Calculated properties

HSE06 predicts that TaVNb2O10 in Cm (remark: doubtful: it includes the strain energy of another functional's geometry) has a mixing enthalpy with respect to C2/m TaNbO₅ and C2/m VNbO₅ of 23.17 meV atom⁻¹.